Simulation summary

| formula | system | theory | remark | ⁶⁹Ga isotropic HFC constant [MHz] | smallest-magnitude ⁶⁹Ga A-tensor principal value [MHz] | intermediate-magnitude principal value of the ⁶⁹Ga hyperfine tensor [MHz] | largest-magnitude ⁶⁹Ga A-tensor principal component [MHz] |
|---|---|---|---|---|---|---|---|
| amorphous oxide of Ga and Zn in the atomic ratio 2:1 | Ga atom (neighbours O at 1.82, 1.84, 1.88 and 1.89 Å; nearest metal Zn at 3.06 Å; 4.66 Å from the defect) at an O vacancy (charge +1; the missing O was bonded to 2 Ga and 2 Zn; nearest metals Ga at 1.8 Å, Ga at 2.0 Å, Zn at 2.5 Å, Zn at 2.5 Å and Zn at 2.8 Å) | r²SCAN | not checked against measurements; a learned potential made the glass; this method's Ga and In couplings were 30 to 70% too small in two measured radicals; the isotropic part lacks core polarization; this form is never the stable one in HSE06 | 30.9 | 30.1 | 30.1 | 32.6 |
| amorphous InGaZnO₄ generated with a cooling rate of 270 K/ps | Ga atom (neighbours O at 1.84, 1.86, 1.87 and 1.88 Å; nearest metal Zn at 2.97 Å; 4.47 Å from the defect) at an O vacancy (charge +1; the missing O was bonded to 1 Ga and 2 Zn; nearest metals Ga at 1.6 Å, Zn at 2.0 Å, Zn at 2.4 Å, Ga at 2.7 Å and Ga at 2.7 Å) | LAK on r²SCAN geometries | not checked against measurements; a learned potential made the glass; the isotropic part lacks core polarization; this form is never the stable one in HSE06 | 78.4 | 74.9 | 75.6 | 84.8 |
| amorphous oxide of In and Ga in the atomic ratio 1:5 | Ga atom (neighbours O at 1.81, 1.85, 1.85 and 1.87 Å; nearest metal Ga at 3.03 Å; 4.96 Å from the defect) at an O vacancy holding one H (charge 0; as H on metal; the missing O was bonded to 1 In and 3 Ga; nearest metals Ga at 1.9 Å, Ga at 2.1 Å, In at 2.3 Å, Ga at 2.3 Å and In at 3.5 Å) | HSE06 on r²SCAN geometries | not checked against measurements; a learned potential made the glass; it may ionize in a larger cell; this method's Ga and In couplings were 30 to 70% too small in two measured radicals; the isotropic part lacks core polarization; this form is never the stable one in HSE06 | 119 | 114 | 114 | 128 |
| Ga₂O₃ (amorphous) | Ga atom (neighbours O at 1.85, 1.88, 1.90 and 1.96 Å; nearest metal Ga at 2.99 Å; 3.76 Å from the defect) at an O vacancy (charge +1; the missing O was bonded to 3 Ga; nearest metals Ga at 1.7 Å, Ga at 1.7 Å, Ga at 1.8 Å, Ga at 3.7 Å and Ga at 3.7 Å) | HSE06 on r²SCAN geometries | not checked against measurements; a learned potential made the glass; this method's Ga and In couplings were 30 to 70% too small in two measured radicals; the isotropic part lacks core polarization; this form is never the stable one in HSE06 | 101 | 97.0 | 97.0 | 109 |
| amorphous In-Ga-Zn oxide (In:Ga:Zn = 1:3:6) | Ga atom (neighbours O at 1.86, 1.93 and 1.94 Å; nearest metal Zn at 2.84 Å; 1.7 Å from the defect) with the most spin in its sphere at an O vacancy (charge +1; the missing O was bonded to 1 Ga and 3 Zn; nearest metals Ga at 1.7 Å, Zn at 2.1 Å, Zn at 2.4 Å, Zn at 2.7 Å and Zn at 3.3 Å) | LAK on r²SCAN geometries | not checked against measurements; a learned potential made the glass; the isotropic part lacks core polarization; this form is never the stable one in HSE06 | 2905 | 2841 | 2844 | 3029 |
| amorphous oxide of Ga and Zn in the atomic ratio 5:1 | Ga atom (neighbours O at 1.84, 1.86, 1.86 and 1.86 Å; nearest metal Ga at 2.75 Å; 4.21 Å from the defect) at an O vacancy holding one H (charge 0; as H on metal; the missing O was bonded to 3 Ga; nearest metals Ga at 1.6 Å, Ga at 1.7 Å, Ga at 1.9 Å, Zn at 3.2 Å and Ga at 3.3 Å) | HSE06 on r²SCAN geometries | not checked against measurements; a learned potential made the glass; this method's Ga and In couplings were 30 to 70% too small in two measured radicals; the isotropic part lacks core polarization; this form is never the stable one in HSE06 | 62.6 | 60.4 | 60.5 | 67.0 |
| amorphous oxide of Ga and Zn in the atomic ratio 1:5 | Ga atom (neighbours O at 1.83, 1.86, 1.87 and 1.97 Å; nearest metal Zn at 2.99 Å; 4.58 Å from the defect) at an O vacancy (charge +1; the missing O was bonded to 1 Ga and 2 Zn; nearest metals Ga at 1.8 Å, Zn at 1.8 Å, Zn at 1.8 Å, Zn at 3.1 Å and Zn at 3.4 Å) | LAK on r²SCAN geometries | not checked against measurements; a learned potential made the glass; the isotropic part lacks core polarization; this form is never the stable one in HSE06 | 92.0 | 88.0 | 88.0 | 101 |
| amorphous oxide of Ga and Zn in the atomic ratio 1:1 | Ga atom (neighbours O at 1.78, 1.84 and 1.88 Å; nearest metal Ga at 2.61 Å; 2.3 Å from the defect) at an O vacancy holding one H (charge 0; as H on metal; the missing O was bonded to 3 Ga; nearest metals Ga at 1.8 Å, Ga at 1.9 Å, Ga at 2.3 Å, Zn at 3.1 Å and Zn at 3.2 Å) | LAK on r²SCAN geometries | not checked against measurements; a learned potential made the glass; the isotropic part lacks core polarization; this form is never the stable one in HSE06 | 636 | 578 | 584 | 746 |
| amorphous In-Ga-Zn oxide (In:Ga:Zn = 1:4:1) | Ga atom (neighbours O at 1.86, 1.92, 1.95, 1.99 and 2.02 Å; nearest metal Ga at 2.83 Å; 2.03 Å from the defect) at an O vacancy (charge +1; the missing O was bonded to 3 Ga; nearest metals Ga at 1.7 Å, Ga at 2.0 Å, Ga at 2.1 Å, Ga at 2.8 Å and Ga at 3.4 Å) | r²SCAN | not checked against measurements; a learned potential made the glass; this method's Ga and In couplings were 30 to 70% too small in two measured radicals; the isotropic part lacks core polarization; this form is never the stable one in HSE06 | 84.0 | 76.0 | 76.0 | 101 |
| amorphous In-Ga-Zn-O (In:Ga:Zn = 1:3:2) | Ga atom (neighbours O at 1.81, 1.83, 1.88 and 1.91 Å; nearest metal Zn at 2.85 Å; 4.44 Å from the defect) at an O vacancy (charge +1; the missing O was bonded to 1 Ga and 3 Zn; nearest metals Zn at 1.4 Å, Ga at 1.6 Å, Ga at 3.2 Å, Zn at 3.2 Å and Ga at 3.6 Å) | HSE06 on r²SCAN geometries | not checked against measurements; a learned potential made the glass; this method's Ga and In couplings were 30 to 70% too small in two measured radicals; the isotropic part lacks core polarization; this form is never the stable one in HSE06 | 20.9 | 19.3 | 19.8 | 23.5 |
| amorphous In-Ga-Zn oxide (In:Ga:Zn = 1:2:1) | Ga atom (neighbours O at 1.87, 1.90, 1.91, 2.01 and 2.02 Å; nearest metal Ga at 2.87 Å; 5.08 Å from the defect) at an O vacancy (charge +1; the missing O was bonded to 1 In, 2 Ga and 1 Zn; nearest metals Ga at 1.8 Å, Zn at 2.3 Å, Ga at 2.4 Å, In at 2.5 Å and Ga at 3.6 Å) | r²SCAN | not checked against measurements; a learned potential made the glass; this method's Ga and In couplings were 30 to 70% too small in two measured radicals; the isotropic part lacks core polarization; this form is never the stable one in HSE06 | 59.7 | 57.9 | 58.1 | 63.2 |
| amorphous In-Ga-Zn-O (In:Ga:Zn = 1:1:2) | Ga atom (neighbours O at 1.81, 1.85 and 1.85 Å; nearest metal Ga at 3.06 Å; 1.88 Å from the defect) with the most spin in its sphere at an O vacancy (charge +1; the missing O was bonded to 2 Ga and 1 Zn; nearest metals Ga at 1.9 Å, Zn at 2.6 Å, Ga at 2.9 Å, Zn at 3.1 Å and Zn at 3.2 Å) | LAK on r²SCAN geometries | not checked against measurements; a learned potential made the glass; the isotropic part lacks core polarization; this form is never the stable one in HSE06 | 2077 | 2002 | 2003 | 2227 |
| amorphous In-Ga-Zn-O (In:Ga:Zn = 2:3:1) | Ga atom (neighbours O at 1.83, 1.83, 1.84 and 1.86 Å; nearest metal Ga at 2.84 Å; 4.58 Å from the defect) at an O vacancy (charge +1; the missing O was bonded to 1 In and 2 Ga; nearest metals Ga at 1.8 Å, In at 1.9 Å, Ga at 2.8 Å, Ga at 3.2 Å and Ga at 3.6 Å) | LAK on r²SCAN geometries | not checked against measurements; a learned potential made the glass; the isotropic part lacks core polarization; this form is never the stable one in HSE06 | 28.6 | 26.5 | 27.1 | 32.1 |
| amorphous In-Ga oxide (In:Ga = 1:2) | Ga atom (neighbours O at 1.81, 1.83, 1.89 and 1.89 Å; nearest metal Ga at 2.99 Å; 4.85 Å from the defect) at an O vacancy holding one H (charge 0; as H on metal; the missing O was bonded to 2 Ga; nearest metals Ga at 1.6 Å, Ga at 1.9 Å, Ga at 2.6 Å, In at 3.2 Å and Ga at 3.5 Å) | LAK on r²SCAN geometries | not checked against measurements; a learned potential made the glass; it may ionize in a larger cell; the isotropic part lacks core polarization; this form is never the stable one in HSE06 | 73.6 | 71.2 | 71.3 | 78.5 |
| amorphous oxide of Ga and Zn in the atomic ratio 1:2 | Ga atom (neighbours O at 1.87, 1.93, 1.97, 2.00 and 2.02 Å; nearest metal Ga at 2.80 Å; 5.02 Å from the defect) at an O vacancy (charge +1; the missing O was bonded to 4 Zn; nearest metals Zn at 1.7 Å, Zn at 1.7 Å, Zn at 2.2 Å, Zn at 3.2 Å and Zn at 3.3 Å) | LAK on r²SCAN geometries | not checked against measurements; a learned potential made the glass; the structure isn't a minimum in HSE06; the isotropic part lacks core polarization; this form is never the stable one in HSE06 | 43.6 | 41.1 | 41.5 | 48.1 |